Calculated properties

With r2SCAN+rVV10, we obtain for NiSb(0001) on top of CaIr<sub>2</sub>P<sub>2</sub>(0001) (remark: this method failed a lab check: work of separation) a work of separation of 2.22 J/m².

Calculations on orthorhombic Bi<sub>6</sub>Cu<sub>3</sub>S<sub>10</sub>I in Pnma (r²SCAN-relaxed geometry) with G₀W₀@r2SCAN, plus r2SCAN's shift by spin-orbit coupling yield a calculated least direct gap of 1.02 eV.

Calculations on tetragonal Mo<sub>3</sub>CrRh<sub>4</sub> in I4/mmm with r2SCAN meta-GGA (remark: With all its spins parallel, the crystal lies 46 meV per spin above this order in r2SCAN, which is far more than in the model. So its spins don't follow the model, and none of these values can be relied on) yield a mean spins by Hirshfeld partitioning (Cr) of 2.24 μB.

With r2SCAN meta-GGA, we obtain for orthorhombic LaIrZn<sub>2</sub> in Cmcm a field gradient's asymmetry (La) of 0.15, a field gradient Vzz (Ir) of 33.1 ×10²¹ V/m² and a field gradient's asymmetry (Ir) of 0.55.

With r2SCAN meta-GGA, we obtain for orthorhombic Pt<sub>2</sub>GaSi in Pmmn a field gradient Vzz (Pt) of -25.3 ×10²¹ V/m² and a field gradient's asymmetry (Pt) of 0.09.

With r2SCAN meta-GGA, we obtain for the 197Au Mössbauer resonance in orthorhombic Cu<sub>4</sub>AuGa in Pmmn a quadrupole splitting (Au) of 0.70 mm/s, a field gradient Vzz (Au) of 6.54 ×10²¹ V/m² and a field gradient's asymmetry (Au) of 0.30.

With r2SCAN with HSE06 band edges, we obtain for Sb on Ge's site in SrAl2GeO6 in C2/c (in the growth that favours it most) a formation energy with Fermi level at valence band top (charge +1) of -1.43 eV, a formation energy with Fermi level at valence band top (charge 0) of 1.42 eV and a formation energy with Fermi level at valence band top (charge -1) of 4.85 eV.

Calculations on titanium-site niobium (Nb<sub>Ti</sub>) in monoclinic Cu<sub>2</sub>TiSe<sub>3</sub> in C2/m (under the most favorable growth conditions for the defect) with r2SCAN with HSE06 band edges (remark: further charges may be stable) yield a formation energy with Fermi level at valence band top (charge -1) of 1.93 eV.

Calculations on In<sub>x</sub>Al<sub>1−x</sub>P (x = 0.5625)/GaAs<sub>1−x</sub>P<sub>x</sub> (x = 0.5), strained to GaAs (110) with HSE06 with spin–orbit coupling yield an electron barrier from the first layer into the second of -0.033 eV and a calculated first layer's gap of 2.166 eV.

Calculations on triclinic CaY<sub>3</sub>Ti<sub>4</sub>O<sub>12</sub> in P1 with r2SCAN+U yield an other spins edge below the valence band top of 3.10 eV and an other spins edge above the conduction band bottom of 0.07 eV.

Calculations on holes in BiN2F5 in Immm with HSE06 with spin–orbit coupling (remark: The holes are so heavy that they may hop rather than move in bands, which the calculation assumes) yield a Seebeck coefficient at 600 K (doping 1e+18 per cm³) of 877 μV/K, a Seebeck coefficient at 600 K (doping 1e+19 per cm³) of 678 μV/K, a Seebeck coefficient at 600 K (doping 1e+20 per cm³) of 480 μV/K and a Seebeck coefficient at 600 K (doping 1e+21 per cm³) of 280 μV/K.

Calculations on triclinic SrHgCl<sub>6</sub> in P-1 with r2SCAN+rVV10 shifted to the HSE06 gap yield a Abbe number of 9.5.

With r2SCAN meta-GGA, we obtain for monoclinic AuRhS<sub>2</sub> in P2/c a field gradient Vzz (Au) of -39.8 ×10²¹ V/m², a field gradient's asymmetry (Au) of 0.21, a quadrupole coupling size (Au) of 526 MHz and a highest NQR line (Au) of 265 MHz.

With r2SCAN+rVV10, we obtain for the 197Au Mössbauer resonance in monoclinic Sr<sub>2</sub>AuAs<sub>2</sub> in C2/m a quadrupole splitting (Au) of 4.77 mm/s, a field gradient Vzz (Au) of 44.5 ×10²¹ V/m² and a field gradient's asymmetry (Au) of 0.25.

Calculations on indium-site aluminum (Al<sub>In</sub>) in rhombohedral In<sub>2</sub>(CN<sub>2</sub>)<sub>3</sub> in R-3c (chemical potentials set by the host's decomposition products) with r2SCAN with HSE06 band edges yield a formation energy with Fermi level at valence band top (charge 0) of 0.69 eV.

With r2SCAN with HSE06 band edges, we obtain for F on O's site in MgO2 in Pa-3 (in equilibrium with the phases into which the crystal would decompose) (remark: further charges may be stable) a formation energy with Fermi level at valence band top (charge 0) of 1.16 eV.

With r2SCAN meta-GGA, we obtain for La2RhPtGe4 in Amm2 a field gradient Vzz (Pt) of -6.74 ×10²¹ V/m² and a field gradient's asymmetry (Pt) of 0.75.

Calculations on LiAlAs2O7 in C2 with r2SCAN meta-GGA yield a rms displacement at 298 K (Li, a) of 0.176 Å, a rms displacement at 298 K (Li, b) of 0.099 Å, a rms displacement at 298 K (Li, c) of 0.200 Å, a rms displacement at 298 K (Al, a) of 0.071 Å, a rms displacement at 298 K (Al, b) of 0.064 Å and a rms displacement at 298 K (Al, c) of 0.065 Å.

Calculations on tetragonal HfCoAs<sub>2</sub> in P4/nmm with r2SCAN with spin–orbit coupling yield a magnetic anisotropy constant of 0.10 MJ/m³ and a magnetic anisotropy energy of 0.042 meV per magnetic atom.

Calculations on the 197Au Mössbauer resonance in monoclinic CuAuSe<sub>2</sub> in C2/m with r2SCAN+rVV10 yield a quadrupole splitting (Au) of -4.38 mm/s, a field gradient Vzz (Au) of -41.3 ×10²¹ V/m² and a field gradient's asymmetry (Au) of 0.03.

Calculations on tetragonal Ca<sub>2</sub>CoPt<sub>3</sub>Ge<sub>4</sub> in P-4m2 with r2SCAN meta-GGA yield a field gradient Vzz (Co) of -2.34 ×10²¹ V/m².

With r2SCAN meta-GGA, we obtain for AgAuTeS3 in P21/m a field gradient Vzz (Au) of 26.5 ×10²¹ V/m², a field gradient's asymmetry (Au) of 0.15, a quadrupole coupling size (Au) of 351 MHz and a highest NQR line (Au) of 176 MHz.

Calculations on monoclinic CaP<sub>2</sub> in P2<sub>1</sub>/c with r2SCAN with spin–orbit coupling (remark: The undoped crystal's own electrons and holes change the coefficient by 10 μV/K or more up to 10¹⁸ per cm³ at 900 K, and the second set's often at heavier doping and lower temperature too. Those values hang on the gap, and on giving electrons and holes the same relaxation time. r2SCAN usually makes a gap too narrow. HSE06 gives these bands a gap of 1.52 eV) yield a undoped Seebeck coefficient (600 K) of 72 μV/K and a undoped Seebeck coefficient (900 K) of 22 μV/K.

With r2SCAN with spin–orbit coupling, we obtain for FrFeCr2O8 in P-3 an orbital moments (spins along [1 0.02 0.01], Fe) of 0.013 μB and an orbital moments (spins along [0.48 1 0.09], Fe) of 0.013 μB.